DFT results

the gas-phase dissociative electron attachment e⁻ + SnCl2(OtBu) → SnCl(OtBu) + Cl⁻ / r2SCAN-D4//ωB97X-D3(BJ) (remark: not checked against measurements) / thermodynamic energy threshold E_thr at 0 K -1.51 eV
α-alumina, C_{O}–Hf_{Al}, charge -1, C1 symmetry, atom: the defect's C, with 3 Al and 1 Hf as neighbours / r2SCAN / ω_E (stiffest axis, all other atoms clamped) 1000 cm⁻¹ / ν̃_E (intermediate-stiffness axis, all other atoms fixed) 848 cm⁻¹ / Einstein wavenumber along the softest principal axis (all other atoms fixed) 609 cm⁻¹
δ-ZnCl2(100), reaction Zn* + TMEDA(g) → Zn(TMEDA)* (TMEDA = tetramethylethylenediamine) at a top Zn atom (originally bonded to 4 Cl), 1.82 nm² cell / HSE06-D3(BJ)//r2SCAN+rVV10 (remark: not checked against measurements) / ΔE_rxn for the ligand-uptake step -1.01 eV
the aqueous equilibrium [Sn(NH3)3(H2O)2]²⁺ + NH3 ⇌ [Sn(NH3)4]²⁺ + 2 H2O / DLPNO-CCSD(T)/CBS//B3LYP-D4 plus ωB97M-V/SMD solvation with no outer waters (remark: the same calculation in ωB97M-V/SMD missed its lab check; the method's mean absolute error on like measurements is 9.5 log units) / common logarithm of the equilibrium binding constant at 25 °C 3.3
oxygen vacancy in amorphous In2O3, site-averaged / DD-PBE0 + transition-state theory with r2SCAN prefactors (remark: a learned potential made the glass; not checked against measurements) / log10(k/s⁻¹) for the lowest-barrier vacancy jump at 100 °C, q = +2 4.5 / log10(k/s⁻¹) for the lowest-barrier vacancy jump at 250 °C, q = +2 6.8 / log10(k/s⁻¹) for the lowest-barrier vacancy jump at 400 °C, q = +2 8.1
tetragonal SrTiO3(001) (clean, TiO2-terminated), etch step *Ti + *OH + HCl(g) → *Ti-Cl + H2O(g) (HCl turning OH into H2O, with its Cl going to Ti; once the site has reacted with 1 HCl), periodic surface cell, 1.21 nm² in area / r2SCAN+rVV10 / r‡(O-Ti), longer of two cleaved bonds 2.22 Å / lower bound on the magnitude of the transition-state imaginary frequency 225 cm⁻¹
gas-phase dissociative ionization e⁻ + AlMe2(NCO) → AlMe(NCO)⁺ + CH3 + 2 e⁻ / r2SCAN-D4//ωB97X-D3(BJ) (remark: not checked against measurements) / thermodynamic energy threshold E_thr at 0 K 10.25 eV
titanium carbide (TiC) [Fm-3m, #225], Si_{Ti} defect, chemical potentials bounded by the elemental phases or spontaneous vacancy formation, competing compounds not considered / r2SCAN (remark: not checked against measurements) / heat of solution of bulk silicon at the Ti-rich limit 3.20 eV / heat of solution of bulk silicon at the C-rich limit 2.40 eV